Calculated properties

Q: What does r2SCAN+rVV10 give for smithsonite (zinc(II) carbonate) [R-3c]?
A: The shear modulus is 61 GPa and the Young's modulus is 160 GPa.

Q: What does r2SCAN give for SrLuCuSe$_{3}$ [Cmcm]?
A: The shear modulus is 20 GPa and the Young's modulus is 54 GPa.